Calculated properties

Formula; Space group; Case; Functional; Relative energy vs. the Pmm2 ordering with 100% heteroatomic pairs [meV per atom]
ZnCu2MgO4; Pmm2; Pmm2 order with 33% unlike pairs; SevenNet-l3i5 (machine-learned potential); 30.16